| Formula | Symmetry | Functional | Calculated band gap [eV] |
|---|---|---|---|
| SrPd2Al3 | #191 | PBEsol | 0.00 |